Computed values

hydrogen-terminated diamond (001) (2×1) surface, neutral Ge atom on C's site, 1.01 nm² cell / ωB97M-V//r2SCAN+rVV10 (remark: r2SCAN+rVV10 missed its lab check) / segregation energy to the first (top) atomic layer from the 9th (negative = energetically favored): -4.64 eV / segregation energy from the ninth to the second atomic layer, negative if favourable: -2.91 eV / E(layer 3, between dimer rows) − E(layer 9): -2.34 eV / E_seg(9→3), site below a dimer row, negative = favourable: 0.24 eV / E_seg, 9th → 4th layer, between dimer rows (negative if favorable): -1.38 eV / ΔE_seg (L9 → L4, sub-dimer-row site), <0 favourable: 0.96 eV
clean Si(001)-2x1 with its in-plane lattice constant changed by +3.0%, neutral Al atom on Si's site, 2.51 nm² cell / rev-vdW-DF2//r2SCAN+rVV10 (remark: r2SCAN+rVV10 missed its lab check; a bare dimer is flat rather than buckled in some state; a structure isn't fully relaxed; on this stretched face a flat dimer may be lower; the reference has a trapped carrier, so it depends on that one's depth) / segregation energy to the first (top) atomic layer from the 9th (negative = energetically favored): -1.16 eV / E(layer 3, between dimer rows) − E(layer 9): -0.54 eV / E_seg, 9th → 4th layer, between dimer rows (negative if favorable): -0.32 eV
clean Si(001)-2x1 with its in-plane lattice constant changed by +1.5%, neutral Ga atom on Si's site, 2.44 nm² cell / r2SCAN+rVV10 (remark: this method missed its lab check; a bare dimer is flat rather than buckled in some state; may include the trapping of the dopant's carrier; on this stretched face a flat dimer may be lower) / segregation energy to the first (top) atomic layer from the 9th (negative = energetically favored): -1.26 eV / segregation energy from the ninth to the second atomic layer, negative if favourable: -0.69 eV / E(layer 3, between dimer rows) − E(layer 9): -0.44 eV / E_seg(9→3), site below a dimer row, negative = favourable: -0.64 eV / E_seg, 9th → 4th layer, between dimer rows (negative if favorable): -0.31 eV / ΔE_seg (L9 → L4, sub-dimer-row site), <0 favourable: -0.22 eV
H-covered Si(001)-2×1, neutral Sb atom on Si's site, 2.36 nm² cell / RPBE//r2SCAN+rVV10 (remark: r2SCAN+rVV10 missed its lab check; a state is metallic, and so sensitive to the k-mesh) / segregation energy from the ninth atomic layer to the top atomic layer (negative if favourable): 0.30 eV / segregation energy from the ninth atomic layer to the second atomic layer, negative if favorable: -0.06 eV / ΔE_seg, 9th-to-3rd-layer inter-row site, negative = favorable: -0.10 eV / E_seg (9th → 3rd atomic layer, beneath a dimer row), negative when favorable: 0.08 eV / energy to move the atom from the ninth to the fourth atomic layer in the trough between dimer rows, negative if favourable: -0.09 eV / segregation energy L9 → L4 (under a dimer row), negative if segregation is favoured: 0.12 eV
H-covered Si(001)-2×1, strained by +1.5% in its plane, neutral Te atom on Si's site, 2.44 nm² cell / HSE06-D3(BJ)//r2SCAN+rVV10 (remark: r2SCAN+rVV10 missed its lab check; its electronic state is in doubt) / segregation energy to the first (top) atomic layer from the 9th (negative = energetically favored): -0.75 eV / segregation energy from the ninth to the second atomic layer, negative if favourable: -0.35 eV / E(layer 3, between dimer rows) − E(layer 9): 0.00 eV / E_seg, 9th → 4th layer, between dimer rows (negative if favorable): 0.01 eV / ΔE_seg (L9 → L4, sub-dimer-row site), <0 favourable: 0.07 eV / E_seg(9→6), negative = favourable: -0.01 eV